Computed values

We ran r2SCAN meta-GGA on LaMo6Se8 (space group R-3) (remark: the magnetic order is undecided) and found that its largest atomic moment is 0.06 μB, its magnetisation is 0.02 T and its size of the spin polarisation at Fermi level is 14 %.